* rutile SnO2 (P42/mnm), +1.2% uniaxial strain along [100]: DFT (r2SCAN) lowest zone-centre optic mode frequency (negative when imaginary) 122.3 cm^-1, average lattice thermal conductivity at 300 K 43.93 W/(m·K), in-plane (⊥ c) lattice thermal conductivity at 300 K 36.81 W/(m·K), c-axis lattice thermal conductivity at 300 K 58.17 W/(m·K), lattice thermal conductivity (κ<sub>xx</sub> + κ<sub>yy</sub> + κ<sub>zz</sub>)/3 at 300 K with one isotope per element 46.46 W/(m·K); vs measured: unstrained SnO2 (P42/mnm): thermal conductivity 0.311 W/(cm K), or 31.1 W/(m K) (ceramic, 315 K, 98 wt% SnO2, bulk density 6.5 g/cm3); unstrained SnO2 (rutile, P42/mnm): thermal conductivity 55 W/(m K) (in the basal plane); unstrained SnO2 (tetragonal, P42/mnm): thermal conductivity 51.4 W/(m K) (single crystal, along c, 298 K, laser flash)
* tetragonal Cu1 Ir2 Zn1 (P4mm): DFT (LDA) lowest zone-centre optic mode frequency (negative when imaginary) 116.2 cm^-1
* orthorhombic C2 Nb2 Zr1 (Immm): hybrid DFT (HSE06) lowest zone-centre optic mode frequency (negative when imaginary) 174.9 cm^-1
* orthorhombic In3 S2 Sb1 (Immm), 0.5 GPa: hybrid DFT (HSE06) lowest zone-centre optic mode frequency (negative when imaginary) -69.41 cm^-1